First-principles data

r2SCAN+rVV10//rev-vdW-DF2 gives the Al(CH3)2Cl/Ni(111) adsorption system (remark: the same calculation in rev-vdW-DF2 missed its lab check on binding energies; a bond is so stretched that an adsorbate may be little more than its pieces; a pose with a barely broken bond is lower; some starts fell apart, so it may be short-lived) a harmonic free energy of adsorption at 10 Pa (200 °C) of -0.54 eV, a harmonic free energy of adsorption at 10 Pa (300 °C) of -0.27 eV and a harmonic free energy of adsorption at 10 Pa (400 °C) of -0.01 eV.

HSE06-D3//r2SCAN+rVV10 predicts that MeNH2 adsorbed on α-quartz SiO2(0001) with 9.7 geminal silanols per nm² (adsorbed as the whole molecule, 0.70 per square nanometre) (remark: the same calculation in r2SCAN+rVV10 missed its lab check) has an adsorption energy (negative if bound) of -0.72 eV.

HSE06 gives a stack of amorphous SiO2 between Pt(111) electrodes (interface 2) (remark: one small model of the interface; run without spin; this method failed its lab check on electron barriers) a hole barrier from the Fermi level to the oxide's VBM of 3.39 eV.

r2SCAN gives nickel monosilicide (NiSi) [No. 62] (MnP structure with b < a < c, sheared on the (010) plane in the [001] direction, remaining stresses relaxed to zero) (remark: not well converged with the k-mesh, so an early peak may not be real) a true shear stress (at 12.2% shear strain) of 9.74 GPa and a true shear stress (at 14% shear strain) of 9.08 GPa.

HSE06 gives Ge on S's site in free-standing monolayer 2H-MoS2 (remark: such values missed their lab check) a transition level above valence band (-1/-2) of 2.32 eV, a transition level below conduction band (-1/-2) of -0.10 eV and a transition level relative to the vacuum level (-1/-2) of -4.05 eV.

ωB97M-V without VV10//ωB97X-D3(BJ) predicts that gaseous GeH2MeCl (name: chloro(methyl)germane) (remark: not checked against measurements) has a mean static electronic polarizability of 8.79 Å³.

r2SCAN gives ruthenium monoaluminide (RuAl) [No. 221] (compressive loading in the [111] direction, uniaxial stress state) (remark: past the first instability in r2SCAN) a lowest phonon frequency (over a small supercell's wavevectors without the translations, negative if imaginary, at 12% compressive strain) of -1.44 THz, a lowest phonon frequency (over a small supercell's wavevectors without the translations, negative if imaginary, at 20% compressive strain) of -6.20 THz and a lowest phonon frequency (over a small supercell's wavevectors without the translations, negative if imaginary, at 30% compressive strain) of -12.29 THz.

transition-state theory on r2SCAN+rVV10 predicts that the reaction HexSH → C6H13S* + H* (by C-H scission; HexSH = hexanethiol) on clean W(110) surface (supercell area 1.13 nm², p_gas = 10 Pa) (remark: this method missed its lab check on sticking probabilities; with estimated vibrations) has a log10 of the net rate per site in s⁻¹, ignoring competing reactions (150 °C) of 4.4, a log10 of the net rate per site in s⁻¹, ignoring competing reactions (250 °C) of 4.3, a log10 of the net rate per site in s⁻¹, ignoring competing reactions (350 °C) of 4.3 and a log10 of the net rate per site in s⁻¹, ignoring competing reactions (450 °C) of 4.3.

r2SCAN predicts that a Ga atom (bonded to 4 O; 3.99 Å from the defect) at interstitial H (charge -1; as a hydroxyl; nearest metals Zn at 2.4 Å, Ga at 2.5 Å, In at 2.5 Å, In at 2.8 Å and Ga at 3.2 Å) in underdense amorphous InGaZnO4 of density 5.53 g/cm³ (remark: such values missed their lab check; a learned potential made the glass; metals trap two of the electrons, and in HSE06 such forms are almost never as stable as charge +1; includes a lasting rearrangement of the glass) has a quadrupole coupling C_Q of ⁷¹Ga of -22.9 MHz and a field-gradient asymmetry η of 0.42.

RPBE ΔSCF on r2SCAN+rVV10 geometries gives an N atom (bonded to H, C and Si) of intact adsorbed SiH2(NHtBu)2 on clean Si-Co-Si trilayer-terminated CoSi2(111) (adsorbed at a surface density of 0.91 × 10¹⁴ per cm²) (remark: not checked against measurements; at best metastable, as a reacted form is lower) a core-level N 1s binding-energy shift (relative to N bonded to H, C and Si in gaseous SiH2(NHtBu)2, after adding the adsorbate-free surface's work function) of -0.30 eV.

HSE06 predicts that carbon incorporated on the oxygen sublattice (C_O) in rhombohedral yttrium oxide fluoride (chemical potentials referenced to the elemental phases) (remark: not checked against measurements) has a formation energy with Fermi level in mid gap of 9.25 eV, a most stable charge with Fermi level in mid gap of 2 e, a formation energy with Fermi level at valence band top (charge +4) of -3.20 eV, a formation energy with Fermi level at valence band top (charge +2) of 2.62 eV, a formation energy with Fermi level at valence band top (charge +1) of 5.95 eV and a formation energy with Fermi level at valence band top (charge -1) of 13.32 eV.

r2SCAN predicts that the substitutional W-Cl pair (both on Cu sites) in copper (Cu) [No. 225] (108 atoms in the defect-free supercell) (remark: this method missed its lab check on indium's pairs in Cu and Ag) has a binding energy (of the most stable configuration found, positive if they attract) of 0.099 eV.

PBEsol + transition-state theory with r2SCAN vibrations gives Al3Zr [I4/mmm] (0.2 at.% excess Al, D023 structure) (remark: the same calculation in r2SCAN missed its lab check on diffusion in compounds; a lower path may exist) a Arrhenius activation energy at 300 °C of the net-transport (not tracer) diffusivity of Zr (along c) of 4.94 eV, a log10 of the net-transport (not tracer) diffusivity of Zr in cm²/s at 100 °C (along c) of -66.9, a log10 of the net-transport (not tracer) diffusivity of Zr in cm²/s at 300 °C (along c) of -43.6 and a log10 of the net-transport (not tracer) diffusivity of Zr in cm²/s at 400 °C (along c) of -37.2.

ωB97M(2) with measured sublimation enthalpies gives the reaction Rh(acac)(CO)2(g) + 1/2 SiH4(g) → Rh(s) + 1/2 SiH3OC(CH3)(CHC(CH3)(O))(g) + 2 CHCOH(g) + 1/2 CO2(g) (acac: acetylacetonate) (remark: the same calculation in ωB97M-V missed its lab check) a reaction enthalpy at 298 K of 4.75 eV.

r2SCAN+rVV10 predicts that the reaction Si-O + HBr → Si-Br + H-O of one molecule with one Si-O bond in organosilicate glass (SiCOH) with CH2 as a quarter of its bridges (modelled as Si32C16O48H32) (at the bond with the lowest transition state found) (remark: barely checked against measurements; the glass is a bond-switching model; probably about 0.2 eV too low, to judge by coupled cluster on molecules; the attacked bond doesn't fully break) has an activation barrier (from the molecule's lowest state beside the bond) of 1.06 eV.

r2SCAN+rVV10 gives one Re atom on free-standing graphene with a V1 defect (single C vacancy) (adsorption configuration, supercell of 71 atoms excluding the adatom) a work function (on the atom's side) of 3.71 eV.

r2SCAN gives the magnesium–vacancy complex (Mg_Ga–V_N) in wurtzite gallium mononitride (most favourable atomic arrangement for each defect charge) (remark: not checked against measurements) a lowest principal value of the elastic dipole (positive if it expands the crystal) (charge 0) of 0.3 eV, a middle principal value of the elastic dipole (positive if it expands the crystal) (charge 0) of 0.3 eV and a highest principal value of the elastic dipole (positive if it expands the crystal) (charge 0) of 0.6 eV.

LC-ωPBE-D3(BJ)/SMD//B3LYP-D4 predicts that H3O⁺-mediated hydrolysis of the Si–C bond of the SiC or SiCO model cluster Si(OH)F2-CH2SiH3 in water (plus 3 explicit H2O, etchant conc. 1 M, proceeding associatively) (remark: this method missed its lab check; a structure keeps a stray imaginary mode; probably too high, as the hydronium must stay beside the bond) has a Gibbs energy of the intermediate relative to the separated reactants (adduct, 25 °C) of 59.1 kJ/mol.

HSE06-D3(BJ)//r2SCAN+rVV10 predicts that the reaction Si3H8(g) + H* → Si2H5* + SiH4(g) (exchange with a surface group; the molecule's Si atom gives one of its own H atoms to the leaving group, and takes the surface's) at a surface Si atom on H/Si(110) (lateral cell area of 1.25 nm²) (remark: not checked against measurements) has an activation barrier (from the adsorbed state) of 1.73 eV, a transition-state energy (relative to the separated reactants) of 1.25 eV, a reverse barrier (from the adsorbed products) of 1.84 eV and an overall barrier (largest rise from any state to a later one, desorption included) of 1.73 eV.

ωB97M-V/SMD//B3LYP-D4 with no outer waters predicts that the aqueous conversion of [Hf(C3H2O4)(OH)2(H2O)3] (distorted pentagonal bipyramidal, singlet, ligand bound by 2 carboxyl O) to [Hf(C3H3O4)(OH)3(H2O)2] (octahedral, singlet, ligand bound by 1 carboxyl O, protonated at carboxyl O) (balanced by liquid water; ligand, in any protonation state: malonate) (remark: not checked against measurements) has a standard Gibbs energy change at 25 °C of 15.0 kJ/mol.

LAK + defect scattering theory gives magnesium incorporated on the silicon sublattice (Mg_Si) in titanium disilicide (TiSi2) [No. 70] (cell axes in order of increasing length a, b, c) (remark: not checked against measurements) a residual resistivity in the dilute limit (averaged over directions) of 13.1 μΩ cm per at.%.

PBE0-D3(BJ)//ωB97X-D3(BJ) gives the gas-phase reaction Ru(dmpd)2 + Si(OH)4 → Ru(OSi(OH)3)(dmpd) + Hdmpd (second reactant: a molecular model of a silanol, in a model with no Si-H; surface modeled: silica; Hdmpd: 2,4-dimethyl-1,3-pentadiene, dmpd: 2,4-dimethylpentadienyl) (remark: not checked against measurements; the saddle lies below the separated products; part of the path wasn't followed, so the barrier may be higher) an activation enthalpy at 298 K (from separated reactants, singlet path) of 47.0 kJ/mol.

detailed balance with unit sticking on RPBE//rev-vdW-DF2 gives adsorbed AlH2Cl on Al-terminated Al3Ta(110) (remark: the same calculation in rev-vdW-DF2 missed its lab check on binding energies) a log10 of the desorption rate constant in s⁻¹ (200 °C) of 0.5, a log10 of the desorption rate constant in s⁻¹ (300 °C) of 3.4 and a log10 of the desorption rate constant in s⁻¹ (400 °C) of 5.4.

r2SCAN predicts that WNi4 [I4/m] (r2SCAN structure) has a ballistic conductance per area (across the (001) plane) of 0.754 ×10¹⁵ S/m², a ballistic conductance per area (across the (100) plane) of 0.543 ×10¹⁵ S/m², a ballistic conductance per area (across the (110) plane) of 0.546 ×10¹⁵ S/m², a ballistic conductance per area (across the (101) plane) of 0.700 ×10¹⁵ S/m² and a ballistic conductance per area (across the (111) plane) of 0.676 ×10¹⁵ S/m².

r2SCAN + T-matrix gives zinc incorporated on the carbon sublattice (Zn_C) in 4H-carborundum [No. 186] (polytype 4H, site C(h), charge state 0, 2 unpaired e⁻) (remark: not checked against measurements; leaves out scattering by the defect's spin or reorientation) a resonant phonon-scattering frequency of 3.9 THz.

LAK with a full core hole on r2SCAN geometries predicts that an O atom (neighbours Zn at 2.05 Å (which has 4 O), In at 2.16 Å (5 O), In at 2.32 Å (5 O), In at 2.32 Å (5 O)) in In-Ga-Zn oxide (amorphous, 2:1:2 metal atomic ratio) (pristine, quenched model 1, 1 eV broadening, energies calibrated against the measured ZnO peak) (remark: such values missed their lab check; a learned potential made the glass) has an onset of the O K-edge absorption (where the cross-section reaches 0.25 Mb) of 530.90 eV, a centroid of the O K-edge absorption (over 528 to 548 eV) of 538.25 eV, a peak energy of the O K-edge absorption (1st of 5 peaks) of 532.5 eV, a peak energy of the O K-edge absorption (2nd of 5 peaks) of 535.6 eV, a peak energy of the O K-edge absorption (3rd of 5 peaks) of 538.3 eV and a peak energy of the O K-edge absorption (4th of 5 peaks) of 540.5 eV.

HSE06 gives interstitial C in β-Ga2O3 [C2/m] (charge +3, spin 1/2, about Cs symmetry, nucleus: Ga with 4 O at 1.79 to 1.96 Å, 2.68 Å from the atom with the most spin) (remark: this charge is never the stable one; the isotropic part lacks core polarization) a principal ⁶⁹Ga hyperfine value (smallest in size) of 139 MHz, a principal ⁶⁹Ga hyperfine value (middle in size) of 140 MHz and a principal ⁶⁹Ga hyperfine value (largest in size) of 161 MHz.

r2SCAN gives O_i defect in amorphous In-Ga-Zn oxide, cation ratio In:Ga:Zn = 3:2:1 (charge -2, as an oxide ion, with O bonded to Ga at 1.84 Å, In at 2.08 Å, In at 2.16 Å) (remark: a learned potential made the glass) a highest harmonic wavenumber of the defect's atoms, with the host held of 608 cm-1 and a Bader charge of that O of -1.29 e.

transition-state theory on ωB97M(2)//PBE0-D3(BJ) predicts that the gas-phase reaction SiH3(OEt) → SiH4 + MeCHO (remark: not checked against measurements) has a log10 of the high-pressure rate constant in s⁻¹ (200 °C) of -19.9, a log10 of the high-pressure rate constant in s⁻¹ (300 °C) of -14.1 and a log10 of the high-pressure rate constant in s⁻¹ (400 °C) of -10.0.

transition-state theory on ωB97M-V//r2SCAN+rVV10 predicts that the reaction O-H* + Ru(chd)(CO)3 → O-Ru(CO)3(chd·H)* (Ru(chd)(CO)3 = tricarbonyl(1,3-cyclohexadiene)ruthenium) on amorphous HfO2 with 6.7 OH/nm² (supercell area 1.19 nm², p_gas = 10 Pa) (remark: r2SCAN+rVV10 missed its lab check on sticking probabilities; a lower path may exist; includes a surface proton's move; one patch of a glass that a learned potential made; the product can fall back, so it assumes a further step that takes 1 s; with estimated vibrations) has a log10 of the net rate per site in s⁻¹, ignoring competing reactions (150 °C) of -21.9, a log10 of the net rate per site in s⁻¹, ignoring competing reactions (250 °C) of -20.4, a log10 of the net rate per site in s⁻¹, ignoring competing reactions (350 °C) of -19.4 and a log10 of the net rate per site in s⁻¹, ignoring competing reactions (450 °C) of -18.7.

r2SCAN gives an O atom (bonded to 2 In and 2 Zn; 3.03 Å from the defect) at an O vacancy holding two H (charge +2; as one H on metal and a hydroxyl; the missing O was bonded to 1 In and 3 Zn; nearest metals Zn at 1.9 Å, Zn at 1.9 Å, In at 2.4 Å, Zn at 2.5 Å and Zn at 3.0 Å) in amorphous In-Zn oxide (In:Zn = 1:3) (remark: not checked against measurements; a learned potential made the glass; without the cell's charged background, about 0.2 eV higher per unit of positive charge; with the core hole its sign may differ) an initial-state O 1s binding-energy shift (relative to its element's mean in the defect-free film) of 0.11 eV and an initial-state O 1s binding-energy shift (relative to the same atom without the defect) of 0.18 eV.

LAK on r2SCAN geometries gives an O atom (bonded to 1 In, 1 Ga and 1 Zn; 3.59 Å from the defect) at an O vacancy (charge 0; the missing O was bonded to 1 In and 2 Zn; nearest metals In at 1.8 Å, Zn at 1.8 Å, Zn at 2.2 Å, Zn at 2.8 Å and In at 3.4 Å) in In-Ga-Zn oxide (amorphous, 1:1:2 metal atomic ratio) (remark: such values missed their lab check; a learned potential made the glass) a quadrupole coupling C_Q of ¹⁷O of 4.03 MHz.